Calculations on tetragonal TaCuNa2S4 [I-42m, tetragonal] with PET-OMat-S (machine-learned potential) yield a K0 of 37 GPa.

Calculations on tetragonal Cu2Ti2Si2AsP [P4mm, tetragonal] with PET-OMat-S (machine-learned potential) yield a K0 of 123 GPa.

Calculations on rhombohedral LuLiC2O6 [R-3, rhombohedral] with MACE-MPA-0 (machine-learned potential) yield a K0 of 59 GPa.

Calculations on cubic RhIrHfMg [F-43m, cubic] with BEEF-vdW yield a K0 of 166 GPa.

With PET-OMAD-S (machine-learned potential), we obtain for orthorhombic NiCaC2 [Amm2, orthorhombic] a K0 of 123 GPa.

With rVV10, we obtain for monoclinic Sn2CdI3Br3 [Cm, monoclinic] a K0 of 18 GPa.

Calculations on cubic ordered Ba0.75Sr0.25Mg [Im-3m, cubic] with r²SCAN yield a K0 of 17 GPa.

Calculations on IrAsS [Pca21] with PBEsol yield a K0 of 191 GPa.

With rVV10, we obtain for monoclinic La4SeS3At4 [Cm, monoclinic] a K0 of 27 GPa.

Calculations on YSc2In2N5 [I4/mmm] with PBEsol yield a K0 of 183 GPa.

Experimentally, BaO (Fm-3m) has a bulk modulus of 66.2 GPa (halite, 298 K, isothermal, K' fixed at 5.7). With LDA, we obtain for B1 barium monoxide a K0 of 86 GPa.

Calculations on monoclinic InAlSi2O7 [C2, monoclinic] with LDA yield a K0 of 186 GPa.